Calculated properties

substrate-free HfO$_2$ film with a thickness of 8 cation layers, cut parallel to the (101) plane of the polar Pca21 crystal, substitutional N (positive side) and F (negative side) on O sites, 1 of each per 36 Å², polar c-axis by one-shot HSE06 on r2SCAN+rVV10 orbitals and geometries (remark: not checked against measurements) → surface energy (mean of both faces, relative to the crystal and free HF and NH3 and H2O at 0 K) 1.80 J/m2, energy relative to the bulk monoclinic (P21/c) phase and free HF and NH3 and H2O at 0 K 582.7 meV per cation, energy of the crystal that it was cut from relative to the bulk monoclinic (P21/c) phase 71.9 meV per cation, energy change from the bare film (per pair of charges put on the faces, taking up HF and NH3 and giving off H2O, negative if favorable) -0.601 eV, change in ionisation energy from the bare film (from the bulk band edge, mean of both faces) 0.45 eV